Computed values

compound  case  theory  remark  high-frequency dielectric constant perpendicular to the c axis  ε∞ (E ∥ c)
wurtzite Al0.75Sc0.25N with Be on 6.25% of the cation sites and compensating vacancies on 2.08% of the N sites  zero stress, one Al33Sc12Be3N47 special quasirandom structure (SQS)  DFT-r2SCAN  the same calculation in r2SCAN+rVV10 missed its lab check  4.78  5.01
wurtzite AlN co-doped with Li (2.08% of cation sites) and Si (4.17% of cation sites)  zero stress, one Al45Si2LiN48 special quasirandom structure (SQS)  DFT-r2SCAN  the same calculation in r2SCAN+rVV10 missed its lab check  4.19  4.38